Computed values

At the HSE06 on r2SCAN geometries level, an O atom (bonded to 1 In, 1 Ga and 2 Zn; to 1 In, 1 Ga and 1 Zn without the defect; 3.58 Å from the defect) at an O vacancy holding one H (charge -1; as H on metal; the missing O was bonded to 2 In, 1 Ga and 1 Zn; nearest metals Zn at 1.7 Å, Ga at 1.7 Å, In at 2.0 Å, In at 2.3 Å and Zn at 3.2 Å) in melt-quenched amorphous InGaZnO₄ (quench rate 3 K/ps) (remark: such values missed their lab check; a learned potential made the glass; it may ionize in a larger cell; metals trap two of the electrons, and in HSE06 such forms are almost never as stable as charge +1) shows an oxygen-17 quadrupolar coupling C_Q of -2.33 MHz.